DFT results

We ran r2SCAN ΔSCF on r2SCAN+rVV10 geometries on a surface O atom (bonded to Si, and to Ta of the adsorbate; 0.4 Å below the adsorbate-free surface's top heavy atom; one of 3 alike) beside the adsorbed product of the step O-H* + (O)2TaCl3* → (O)3TaCl2* + HCl (earlier: TaCl5 binds at O-H and loses Cl as HCl, then the grafted group loses Cl as HCl to another O-H) on amorphous SiO2 with 4.1 OH per nm² (coverage 0.69 per nm²) (remark: its lab check passed, but had no case like this; one small patch, and a learned potential made the glass; the surface is metastable, as it has a lower form; the product may have lower forms) and found that its O 1s core ionization energy (relative to the vacuum level of the surface with no adsorbate, calibrated using one experimental peak) is 537.79 eV, its O 1s relative binding energy (substrate line set to zero) is -0.42 eV, its initial-state contribution to the substrate-referenced oxygen 1s binding-energy shift is 0.29 eV and its relaxation contribution to the O 1s chemical shift with respect to the substrate peak is -0.71 eV.